Simulation summary

Y4ZnPSe2 (space group P2/m) by r2SCAN meta-GGA → interband ε2 (0.5 eV) 37, interband ε2 (0.75 eV) 30, interband ε2 (1 eV) 21, interband ε2 (1.25 eV) 15, interband ε2 (1.5 eV) 11, interband ε2 (2 eV) 6.5
Pd8Cu2Sn (space group C2/m) by r2SCAN meta-GGA → plasma frequency 4.04 eV, rms Fermi velocity 3.89 ×10⁵ m/s, resistivity times mean free path 14.0 ×10⁻¹⁶ Ω m², lowest plasma frequency 3.73 eV, highest plasma frequency 4.47 eV, resistivity times mean free path along best axis 12.3 ×10⁻¹⁶ Ω m²
Cs2Pb2SeS2 (space group C2/m) by r²SCAN+rVV10 → band centre from the valence band top (filled shells, Se 4p) -1.35 eV, electrons per atom (filled shells, S 3p) 4.9, band centre from the valence band top (filled shells, S 3p) -1.90 eV
LiZn2ReN4 (space group Pmn21) by HSE06 hybrid DFT → calculated least direct gap 3.37 eV, calculated band gap with spin-orbit coupling 2.97 eV, calculated least direct gap with spin-orbit coupling 3.35 eV
BaCaAs2O7 (space group P-1) by r2SCAN meta-GGA → elastic constant (C11) 121 GPa, elastic constant (C12) 34.4 GPa, elastic constant (C13) 40.3 GPa, elastic constant (C22) 121 GPa, elastic constant (C23) 35.0 GPa, elastic constant (C33) 92.9 GPa
In5Bi2Te (space group Cm) by r²SCAN+rVV10 → band centre from the Fermi level (filled shells, Bi 6p) -2.81 eV, electrons per atom (filled shells, Te 5s) 1.7, band centre from the Fermi level (filled shells, Te 5s) -11.55 eV, electrons per atom (filled shells, Te 5p) 4.2, band centre from the Fermi level (filled shells, Te 5p) -3.20 eV
Cs2GeCl5F (space group I4mm) by r²SCAN+rVV10 → mean Bader charge (Cs) 0.88 e, mean Bader charge (Ge) 2.10 e, mean Bader charge (Cl) -0.62 e, mean Bader charge (F) -0.75 e
C12H14N4O6 (space group P-1) by r²SCAN+rVV10 → formation energy -0.40 eV per atom
Ag2HgCdF8 (space group F222) by r²SCAN shifted to the HSE06 gap → refractive index at 589 nm (along a) 1.92, refractive index at 589 nm (along b) 1.67, refractive index at 589 nm (along c) 1.83
Y8Ge3TeSe4 (space group R-3m) by r²SCAN+rVV10 → states at the Fermi level per eV per atom of its element (Y 4d) 0.35, states at the Fermi level per eV per atom of its element (Ge 4s) 0.001, states at the Fermi level per eV per atom of its element (Ge 4p) 0.094, states at the Fermi level per eV per atom of its element (Te 5s) 0.002, states at the Fermi level per eV per atom of its element (Te 5p) 0.055, states at the Fermi level per eV per atom of its element (Se 4p) 0.049
CaSbO2At (space group Cmcm) by HSE06 hybrid DFT → calculated least direct gap 3.60 eV, calculated band gap with spin-orbit coupling 2.62 eV, calculated least direct gap with spin-orbit coupling 2.82 eV
C13H13N5O (space group P-1) by r²SCAN+rVV10 → electrons per atom (filled shells, N 2p) 3.7, band centre from the valence band top (filled shells, N 2p) -4.81 eV
TlMnF3 (space group Pm-3m) by r²SCAN+U → field gradient Vzz (Tl) 0.00 ×10²¹ V/m², field gradient Vzz (Mn) 0.00 ×10²¹ V/m², field gradient Vzz (F) 5.70 ×10²¹ V/m², field gradient's asymmetry (F) 0.00
RbNb3O8 (space group Pmmn) by r2SCAN meta-GGA → mean Bader charge (Rb) 0.90 e, mean Bader charge (Nb) 2.83 e, mean Bader charge (O) -1.17 e
CaPdCuGa (space group R3m) by r2SCAN meta-GGA → formation energy -0.51 eV per atom
cotunnite (PbCl2) (space group Pnma) by r²SCAN shifted to the HSE06 gap + spin-orbit coupling → onset of direct absorption at 1 per μm 3.55 eV, calculated onset above band gap 0.21 eV, onset of direct absorption at 10 per μm 3.97 eV, direct absorption at 589 nm 0.00 per μm, efficiency of an ideal solar cell 0.5 μm thick by direct absorption 1.0 %
SrAlAs (space group Pnma) by r²SCAN+rVV10 → colour CIELAB (L*) 70, colour CIELAB (a*) -1, colour CIELAB (b*) -2, colour CIELAB (C*) 2
FeNiRh6 (space group P4/mmm) by r2SCAN meta-GGA → resistivity times mean free path along worst axis 6.83 ×10⁻¹⁶ Ω m², spin polarisation of current 16 %
Y3Au4Si4 (space group Immm) by r2SCAN meta-GGA → plasma frequency 3.54 eV, rms Fermi velocity 5.47 ×10⁵ m/s, resistivity times mean free path 23.0 ×10⁻¹⁶ Ω m², lowest plasma frequency 2.10 eV, highest plasma frequency 4.18 eV, resistivity times mean free path along best axis 17.2 ×10⁻¹⁶ Ω m²
Ta3C2P (space group P63/mmc) by r2SCAN meta-GGA → calculated band gap with spin-orbit coupling 0.00 eV
KPu(SO4)2 (space group P-1) by r2SCAN meta-GGA → electron mass (at 27° from [1−1−1]) 39 m_e
Pd5CuAu6 (space group Cmmm) by r2SCAN meta-GGA → volume 16.0 Å³ per atom
Pd2PtZn8 (space group C2/m) by r2SCAN meta-GGA → interband ε2 (0.5 eV) 62, interband ε2 (0.75 eV) 36, interband ε2 (1 eV) 22, interband ε2 (1.25 eV) 19, interband ε2 (1.5 eV) 14, interband ε2 (2 eV) 11
Sc2CSe (space group R-3m) by r2SCAN meta-GGA → mean Bader basin volume (Sc) 10.1 Å³, mean Bader basin volume (C) 18.9 Å³, mean Bader basin volume (Se) 26.4 Å³
GaVO3 (space group Pnma) by r²SCAN+U → site moments (V) 1.53 μB
RbF3 (space group P212121) by r2SCAN meta-GGA → formation energy -1.56 eV per atom
Ti5Au2Al (space group I4/mmm) by r2SCAN meta-GGA → formation energy -0.38 eV per atom
NaCmPo2 (space group R-3m) by r²SCAN+rVV10 → field gradient Vzz (Na) -0.039 ×10²¹ V/m², field gradient's asymmetry (Na) 0.00, quadrupole coupling size (Na) 0.098 MHz, highest NQR line (Na) 0.049 MHz, field gradient Vzz (Po) 0.29 ×10²¹ V/m², field gradient's asymmetry (Po) 0.51
Y6O5F8 (space group P21/c) by r2SCAN meta-GGA → mean Bader charge (Y) 2.31 e, mean Bader charge (O) -1.43 e, mean Bader charge (F) -0.84 e
TaVMn2Fe2Ge2 (space group P-4m2) by r2SCAN meta-GGA → field gradient Vzz (Ta) -18.2 ×10²¹ V/m², field gradient's asymmetry (Ta) 0.00, quadrupole coupling size (Ta) 1398 MHz, highest NQR line (Ta) 300 MHz, field gradient Vzz (V) -1.97 ×10²¹ V/m², field gradient's asymmetry (V) 0.00
CrPd6Pt2 (space group P-1) by r2SCAN meta-GGA → states at the Fermi level per eV per atom of its element (Cr 3d) 1.43, states at the Fermi level per eV per atom of its element (Pd 4d) 1.27, states at the Fermi level per eV per atom of its element (Pt 5d) 1.47
V4O5(AsO4)2 (space group P1) by r2SCAN meta-GGA → electron effective mass 2.70 electron masses